We ran r2SCAN on In3GaSe4 (space group I-42m) (under biaxial strain of +1% in the (001) plane) and found that its elastic strain energy is 0.803 meV/atom and its mean in-plane stress (negative in compression) is 0.508 GPa.

When Hf3TiVN5 (space group Imm2) (+2% strain along [010], no Poisson relaxation) is calculated with PET-MAD-S 1.6 (machine-learned potential), the elastic strain energy is 6.670 meV/atom and the σ_uniaxial (tensile > 0) is 9.739 GPa.

When Sc3In2N5 (space group I4/mmm) (under biaxial strain of +1% in the (001) plane) is calculated with PBEsol, the elastic strain energy is 2.509 meV/atom and the mean in-plane stress (negative in compression) is 3.565 GPa.

We ran MACE-MPA-0 (machine-learned potential) on Na4TeO5 (space group P-1) ((001) in-plane biaxial strain of +3.6%, no out-of-plane cell relaxation) and found that its elastic strain energy is 11.21 meV/atom and its mean in-plane stress (negative in compression) is 3.449 GPa.

When CdHg2ZnTe4 (space group Pmm2) (+2.4% strain along [001], no Poisson relaxation) is calculated with rev-vdW-DF2, the elastic strain energy is 2.861 meV/atom and the σ_uniaxial (tensile > 0) is 1.109 GPa.

When cubic diamond (C) ((001) in-plane biaxial strain of +3.6%, no out-of-plane cell relaxation) is calculated with SCC-DFTB (tight binding), the elastic strain energy is 56.75 meV/atom and the mean in-plane stress (negative in compression) is 40.88 GPa.

When NaNbO3 (space group R3m) (uniaxially strained by +0.8% along [0001]) is calculated with MACE-MPA-0+D3(BJ) (machine-learned potential), the elastic strain energy is 0.380 meV/atom and the σ_uniaxial (tensile > 0) is 1.179 GPa.

We ran PBE+D3(BJ) on HfSnSSe3 (space group P3m1) (-1.5% biaxial strain in the (0001) plane) and found that its elastic strain energy is 5.202 meV/atom and its mean in-plane stress (negative in compression) is -2.271 GPa.